First-principles data

LAK on r2SCAN geometries gives a Zn atom (bonded to 5 O; 3.97 Å from the defect) at interstitial H (charge -1; as H on metal; nearest metals Zn at 1.7 Å, In at 1.9 Å, Zn at 2.4 Å, In at 3.1 Å and Ga at 3.5 Å) in am-InGaZnO₄ (remark: such values missed their lab check; a learned potential made the glass; usually not the lowest form at this charge) a ⁶⁷Zn C_Q of 21.7 MHz.